Calculated properties

1. Si-Ge bond oxidation of the SiGe model cluster SiH(GeH$_3$)$_2$-GeH$_3$ by aqueous peroxyacetic acid/HF, 3 further explicit waters, etchant at 1 mol/L, its parts already together, one-step oxidation: PBE0-D3(BJ)/SMD//B3LYP-D4 (remark: this method missed its lab check) G$_{rel}$ of the reactant complex (RC) at 25 °C, with the infinitely separated reactants set to zero 15.6 kJ/mol, Gibbs energy of the transition state relative to the separated reactants (Si-O forms, Ge-O forms, Si-Ge breaks, O-O breaks and 2 H transfers, 25 °C) 107.0 kJ/mol, Gibbs free energy change from the separated reactants to the product complex at 25 °C -377.7 kJ/mol
2. GeO$_2$-on-germanium system with (001) substrate orientation, added F atom (bonded to 1 Ge at 1.73 Å; 0.7 Å into the amorphous GeO2 from the interface) at a Ge dangling bond (backed by two Ge and one O) with added F (charge 0; 0.1 Å into the Ge from the interface) in a stack: r2SCAN ΔSCF on HSE06 geometries (remark: atoms' shifts narrowly missed their lab check; one small model of the interface) F 1s peak position in binding energy (zero at the Ge VBM, one-point experimental calibration) 684.17 eV